First-principles data

[r²SCAN] Re at the Σ5 (310)[001] symmetric tilt grain boundary in fcc Cu, substituting for Cu 2.7 Å from the boundary plane, one solute atom per 0.81 nm² (remark: this method missed its lab check): E_seg vs. substitutional solute in bulk Cu (E_seg < 0: segregation favored) = -0.12 eV